Relaxed structures from a DFT study of one impact of a neutral 5 eV Cl atom on Si(100)-(2×1), with one F on each dimer atom; incident along the normal, aimed at a point 0.1 Å from the highest Si atom, on a line that passes 0.59 Å from F 1.5 Å above the top and 0.10 Å from Si at the top

They can include metastable forms, forms that only their symmetry keeps from distorting, and reference structures, such as a clean host or a free molecule. Many lattices were held, and may come from another functional. Learned potentials proposed many of the starting structures, and made any amorphous part.

A slab after an impact (1 Cl, 16 F, 32 H and 144 Si atoms, net moment 1 μB), relaxed in r2SCAN with the first 64 atoms held:
193
Lattice="10.8715 10.8715 0 -10.8715 10.8715 0 0 0 27.2" pbc="T T F"
H 0.805 0.805 2.004
H 1.912 1.912 2.004
H -1.914 3.522 2
H 3.523 3.523 2.004
H -0.804 4.632 2
H 4.63 4.63 2.004
H -4.63 6.241 2.004
H 0.804 6.24 2
H 6.241 6.241 2.004
H -3.523 7.348 2.004
H 1.914 7.35 2
H 7.348 7.348 2.004
H -7.35 8.957 2
H -1.912 8.959 2.004
H 3.522 8.957 2
H 8.959 8.959 2.004
H -6.24 10.068 2
H -0.806 10.066 2.004
H 4.632 10.068 2
H 10.066 10.066 2.004
H -4.632 11.675 2
H 0.805 11.677 2.004
H 6.24 11.675 2
H -3.522 12.786 2
H 1.912 12.784 2.004
H 7.35 12.786 2
H -1.914 14.393 2
H 3.523 14.395 2.004
H -0.804 15.503 2
H 4.63 15.502 2.004
H 0.804 17.111 2
H 1.914 18.221 2
Si 0 0 2.927
Si -2.718 2.718 2.927
Si 2.718 2.718 2.927
Si -5.436 5.436 2.927
Si 0 5.436 2.927
Si 5.436 5.436 2.927
Si -8.154 8.154 2.927
Si -2.718 8.154 2.927
Si 2.718 8.154 2.927
Si 8.154 8.154 2.927
Si -5.436 10.872 2.927
Si 0 10.872 2.927
Si 5.436 10.872 2.927
Si -2.718 13.589 2.927
Si 2.718 13.589 2.927
Si 0 16.307 2.927
Si -1.359 1.359 4.286
Si -4.077 4.077 4.286
Si 1.359 4.077 4.286
Si -6.795 6.795 4.286
Si -1.359 6.795 4.286
Si 4.077 6.795 4.286
Si -9.513 9.513 4.286
Si -4.077 9.513 4.286
Si 1.359 9.513 4.286
Si 6.795 9.513 4.286
Si -6.795 12.231 4.286
Si -1.359 12.231 4.286
Si 4.077 12.231 4.286
Si -4.077 14.948 4.286
Si 1.359 14.948 4.286
Si -1.359 17.666 4.286
Si -2.716 5.434 5.631
Si -5.436 8.154 5.65
Si 0.001 8.151 5.631
Si 5.438 8.153 5.649
Si -8.154 10.871 5.631
Si -2.718 10.87 5.65
Si 2.72 10.868 5.631
Si -5.437 13.589 5.631
Si 0.001 13.591 5.646
Si 5.439 13.587 5.632
Si -2.719 16.307 5.63
Si 2.716 16.306 5.647
Si -0.001 19.028 5.632
Si 0.001 2.717 5.651
Si 2.719 5.434 5.651
Si 8.154 10.87 5.65
Si -1.368 4.086 6.999
Si -4.067 6.78 6.994
Si 1.349 6.803 6.998
Si -6.807 9.522 6.997
Si -1.349 9.496 6.995
Si 4.067 9.518 6.998
Si -9.5 12.218 7.001
Si -4.091 12.239 6.997
Si 1.371 12.222 6.988
Si 6.79 12.24 7
Si -6.784 14.934 7.001
Si 4.084 14.933 6.991
Si -1.37 14.958 6.992
Si -4.067 17.653 6.997
Si 1.344 17.673 6.993
Si -1.346 20.377 7.001
Si 0.024 10.852 8.337
Si -2.735 13.606 8.346
Si 5.453 16.279 8.344
Si 2.695 19.037 8.347
Si -2.729 2.734 8.361
Si -0.02 5.454 8.357
Si -2.697 8.124 8.354
Si 2.703 8.164 8.357
Si -10.847 10.853 8.365
Si -5.461 10.891 8.358
Si 5.413 10.893 8.35
Si -8.129 13.562 8.363
Si 2.738 13.564 8.351
Si -5.412 16.28 8.358
Si -0.024 16.325 8.352
Si -2.693 18.998 8.351
Si 1.361 4.074 9.646
Si -4.084 9.5 9.636
Si 6.798 9.512 9.626
Si -1.363 12.218 9.628
Si 1.351 14.938 9.634
Si 4.07 17.653 9.631
Si -1.337 1.373 9.667
Si 4.077 6.776 9.653
Si -1.358 6.787 9.784
Si 1.367 9.525 9.757
Si -6.795 12.225 9.796
Si 4.077 12.227 9.781
Si -4.065 14.94 9.773
Si 6.784 14.938 9.766
Si -1.36 17.659 9.783
Si 1.36 20.366 9.775
Si 0.022 2.746 11.016
Si 2.71 5.414 10.992
Si -5.448 8.139 10.959
Si 5.44 8.154 10.957
Si -2.723 10.861 10.956
Si 8.157 10.87 10.957
Si -0.01 13.576 10.958
Si 2.709 16.294 10.959
Si 0.009 8.177 11.134
Si -2.738 5.42 11.152
Si -8.159 10.845 11.168
Si 2.718 10.869 11.166
Si -5.415 13.589 11.167
Si 5.436 13.583 11.168
Si -2.717 16.298 11.172
Si 0.001 19.014 11.171
Si 1.303 1.385 12.449
Si 4.048 4.132 12.446
Si -4.143 6.825 12.417
Si 1.435 6.794 12.404
Si 6.744 6.851 12.427
Si -6.739 9.439 12.443
Si 4.144 9.464 12.428
Si -1.412 9.555 12.415
Si 9.454 9.559 12.426
Si -4.025 12.15 12.438
Si 6.856 12.172 12.43
Si 1.294 12.271 12.428
Si -1.312 14.875 12.435
Si 4.012 14.988 12.428
Si 1.408 17.594 12.436
Si -1.335 4.033 12.458
Si 0.321 5.177 13.623
Si 4.945 5.95 13.638
Si 3.243 7.664 13.633
Si -3.205 8.615 13.602
Si 7.652 8.653 13.628
Si -4.907 10.32 13.628
Si 5.949 10.367 13.629
Si -0.512 11.356 13.623
Si 10.36 11.354 13.64
Si -2.222 13.063 13.628
Si 8.657 13.069 13.644
Si 2.204 14.075 13.622
Si 0.496 15.783 13.627
Si 4.925 16.79 13.623
Si 3.218 18.5 13.629
Si -8.056 13.49 13.751
F -6.954 12.391 14.191
F -0.043 5.689 15.101
F -2.827 8.216 15.114
F 8.027 8.272 15.145
F -0.145 10.966 15.14
F 2.568 13.687 15.14
F 5.295 16.398 15.139
F 5.335 5.587 15.155
F 2.882 8.039 15.155
F -5.189 10.589 15.184
F 5.576 10.731 15.151
F 10.724 10.956 15.155
F -2.598 13.422 15.15
F 8.272 13.41 15.167
F 0.115 16.135 15.15
F 2.836 18.853 15.151
Cl 2.13 3.302 15.565
